{"formula": "a-In–Ga–Zn–O with cation ratio In:Ga:Zn = 2:3:1", "case": "O atom (bonded to 1 In and 2 Ga; 2.72 Å from the defect) at an O vacancy (charge 0; the missing O was bonded to 1 In, 1 Ga and 1 Zn; nearest metals In at 1.8 Å, Ga at 2.0 Å, Zn at 2.2 Å, In at 3.3 Å and In at 3.5 Å)", "xc": "LAK on r2SCAN geometries", "remark": "such values missed their lab check; a learned potential made the glass; includes a lasting rearrangement of the glass", "¹⁷O quadrupole coupling constant (C_Q) [MHz]": 4.97}
{"formula": "a-In–Ga–Zn–O with cation ratio In:Ga:Zn = 3:1:1", "case": "O atom (bonded to 2 In and 1 Zn; to 3 In and 1 Zn without the defect; 2.85 Å from the defect) at an O vacancy holding one H (charge -1; as H on metal; the missing O was bonded to 3 In and 1 Ga; nearest metals Ga at 1.6 Å, In at 1.8 Å, In at 2.3 Å, In at 2.7 Å and In at 3.4 Å)", "xc": "LAK on r2SCAN geometries", "remark": "such values missed their lab check; a learned potential made the glass; metals trap two of the electrons, and in HSE06 such forms are almost never as stable as charge +1", "¹⁷O quadrupole coupling constant (C_Q) [MHz]": 3.72}
{"formula": "a-In–Ga–Zn–O with cation ratio In:Ga:Zn = 2:1:2", "case": "O atom (bonded to 2 In and 2 Zn; 3.01 Å from the defect) at an O vacancy (charge +2; the missing O was bonded to 1 In, 1 Ga and 2 Zn; nearest metals Ga at 2.1 Å, Zn at 2.4 Å, In at 2.6 Å, Zn at 2.8 Å and In at 3.1 Å)", "xc": "LAK on r2SCAN geometries", "remark": "such values missed their lab check; a learned potential made the glass; includes a lasting rearrangement of the glass", "¹⁷O quadrupole coupling constant (C_Q) [MHz]": 2.12}
{"formula": "a-In–Ga–Zn–O with cation ratio In:Ga:Zn = 1:4:1", "case": "O atom (bonded to 2 Ga and 1 Zn; 2.58 Å from the defect) at interstitial H (charge -1; as a hydroxyl; nearest metals Ga at 2.5 Å, Zn at 2.5 Å, Ga at 2.5 Å, Ga at 2.5 Å and Ga at 2.7 Å)", "xc": "HSE06 on r2SCAN geometries", "remark": "such values missed their lab check; a learned potential made the glass; metals trap two of the electrons, and in HSE06 such forms are almost never as stable as charge +1; includes a lasting rearrangement of the glass", "¹⁷O quadrupole coupling constant (C_Q) [MHz]": 5.56}